{"formula": "Ba₂SrSnO", "sg": "P4/mmm", "xc": "DFT-LDA", "remark": "doubtful: it includes the strain energy of another functional's geometry", "formation energy referenced to the Pm3̄m phases of Ba₃SnO and Sr₃SnO [meV/atom]": 22.60}